Task: estimate the r²SCAN result for Ag1 Cu2 Sr2 in Immm.
Answer: interband imaginary permittivity ε″ at 0.5 eV 78, interband imaginary permittivity ε″ at 0.75 eV 57, interband imaginary permittivity ε″ at 1 eV 33, interband imaginary permittivity ε″ at 1.25 eV 20, interband imaginary permittivity ε″ at 1.5 eV 14 and interband imaginary permittivity ε″ at 2 eV 8.5

Task: estimate the r2SCAN+rVV10 result for Ag1 Ge1 Sn2 Te4 in P2/m.
Answer: interband imaginary permittivity ε″ at 0.5 eV 26, interband imaginary permittivity ε″ at 0.75 eV 39, interband imaginary permittivity ε″ at 1 eV 47, interband imaginary permittivity ε″ at 1.25 eV 49, interband imaginary permittivity ε″ at 1.5 eV 49 and interband imaginary permittivity ε″ at 2 eV 28